First-principles data

When In3GaP3As (No. 8) is calculated with MS-PBEl, the calculated band gap is 0.64 eV.